With r2SCAN+rVV10, we obtain for LaZnSbO (space group P4/nmm, no. 129) an enthalpy of formation of -1.96 eV atom⁻¹.